Computed values

CuLuTe2 (No. 156), temperature: 900, bands: hse06, carriers: electrons, doping: 19 | strained cells' stresses (r2SCAN) | longitudinal modulus, as AMSET was given it 92 GPa
Suzuki-type Br8Li6Mg | r2SCAN, Reuss's bound at 300 K | Reuss bulk modulus at 300 K by r2SCAN 20.2 GPa
Nb5Si3(103) slab (No. 140) | r2SCAN | surface energy 2.70 J/m²
CdNi4O16Pd2Pt2Zn3 (No. 25) | r2SCAN+U | density 7.45 g/cm³ | energy above competing phases 16 meV/atom
TlBiS2 (R-3m), wavelength: 248 | HSE06 with independent particles, at long wavelengths | long-wave refractive index by independent particles on HSE06's bands 3.37 | long-wave birefringence by independent particles on HSE06's bands 0.057
AgBe3AlO5 (R-3m), temperature: 300 | HSE06 | share of the heat-carrying phonons' scattering that is by four-phonon collisions at 300 K by the Boltzmann equation in HSE06 6.0 % | free path beyond which half of the heat is carried at 300 K by the Boltzmann equation in HSE06 38.5 nm
C2N2Sc3Zr (No. 123) | r2SCAN | net moment 0.00 μB per atom
Al2CoHf (No. 63) | r2SCAN | net moment 0.00 μB per atom
Cs2MgCd2Te4 (Pnma) | r2SCAN+rVV10 | energy of formation -0.97 eV per atom
Sc3AlO6 (R-3) | r2SCAN | shear modulus 95 GPa | Young's modulus 246 GPa
P4PtSi3 (No. 121) | r2SCAN | volume 18.2 Å³ per atom
MgSe3Th (No. 63) | r2SCAN with the gap of HSE06, with independent particles | highest principal refractive index at 1310 nm 2.87